Simulation summary

RuAl (space group Pm-3m, cubic), [100] compression with full transverse and shear relaxation by DFT-r2SCAN → compressive Cauchy stress at a compressive strain of 12% 48.3 GPa, compressive Cauchy stress at a compressive strain of 14% 60.3 GPa, compressive Cauchy stress at a compressive strain of 16% 72.2 GPa
TiSi₂ (space group Fddd, orthorhombic), C54 structure, axes b < a < c, in compression along [001], other stresses relaxed by DFT-r2SCAN → compressive Cauchy stress at a compressive strain of 0.8% 3.49 GPa, compressive Cauchy stress at a compressive strain of 2% 9.03 GPa, compressive Cauchy stress at a compressive strain of 4% 19.0 GPa, compressive Cauchy stress at a compressive strain of 6% 29.6 GPa, compressive Cauchy stress at a compressive strain of 8% 41.1 GPa, compressive Cauchy stress at a compressive strain of 10% 53.5 GPa
WSi₂ (space group I4/mmm, tetragonal), C11b-type, [110] compression, transverse and shear stresses relaxed by DFT-r2SCAN (remark: past the first instability in r2SCAN) → compressive Cauchy stress at a compressive strain of 16% 99.9 GPa, compressive Cauchy stress at a compressive strain of 17.4% 101.3 GPa, compressive Cauchy stress at a compressive strain of 18% 101.6 GPa, compressive Cauchy stress at a compressive strain of 19% 99.0 GPa, compressive Cauchy stress at a compressive strain of 20% 89.4 GPa
HfO₂ (space group P2₁/c, monoclinic), monoclinic baddeleyite, a < b < c, β = 100°, under uniaxial compressive stress along [001] by DFT-PBEsol (remark: the structure may change to another form before the highest stress) → compressive Cauchy stress at a compressive strain of 13.5% 18.7 GPa, compressive Cauchy stress at a compressive strain of 14% 19.0 GPa, compressive Cauchy stress at a compressive strain of 14.5% 19.4 GPa, compressive Cauchy stress at a compressive strain of 15% 21.0 GPa, compressive Cauchy stress at a compressive strain of 15.2% 22.0 GPa, compressive Cauchy stress at a compressive strain of 15.5% 23.1 GPa